Q: What does PBEsol give for Ca2FeN2 [C2/m] (remark: not the ground state; doubtful: the average over energy may be far from the value at the Fermi level itself, and can even change the other way)?
A: The DOS near E_F (about ±0.2 eV) is 0.231 states/eV per atom.

Task: estimate the LDA result for tetragonal Co-W-Al compound Co2WAl2 [I4/mmm].
Answer: DOS near E_F (about ±0.2 eV) 1.381 states/eV per atom, spin polarisation in the vicinity of the Fermi level -38.62 % and maximum local spin moment 0.469 μB